Calculated properties

Formula & Space group & Theory & Result \\
\hline
Co9Cu3O16 & P-4, No. 81 & r2SCAN+U & density 5.99 g/cm³; E_compound − E_competing phases 80 meV per atom \\
Cu3O5Zr & P-1, No. 2 & r2SCAN & density 6.13 g/cm³; E_compound − E_competing phases 82 meV per atom; crystal binding energy relative to isolated atoms 5.19 eV per atom \\
Fe2RhTa & P3m1, No. 156 & r2SCAN & density 11.70 g/cm³; E_compound − E_competing phases 162 meV per atom; crystal binding energy relative to isolated atoms 5.79 eV per atom; D(EF) 0.76 per eV per atom \\
La2NiS6Sn & P21/c, No. 14 & r2SCAN+rVV10 & density 4.94 g/cm³; E_compound − E_competing phases 69 meV per atom; crystal binding energy relative to isolated atoms 5.02 eV per atom \\
YMg3AsP2 & C2/m & r2SCAN+rVV10 & density 3.15 g/cm³; E_compound − E_competing phases 93 meV per atom; crystal binding energy relative to isolated atoms 3.86 eV per atom \\
TiTaCr & P3m1 & r2SCAN & density 9.63 g/cm³; E_compound − E_competing phases 129 meV per atom; crystal binding energy relative to isolated atoms 5.25 eV per atom; D(EF) 0.83 per eV per atom \\
MgO6PdV2 & P1, No. 1 & r2SCAN+U & density 5.05 g/cm³; E_compound − E_competing phases 131 meV per atom \\
CCo3Li & Pm-3m, No. 221 & r2SCAN & density 6.11 g/cm³; E_compound − E_competing phases 180 meV per atom; crystal binding energy relative to isolated atoms 4.53 eV per atom; D(EF) 0.32 per eV per atom \\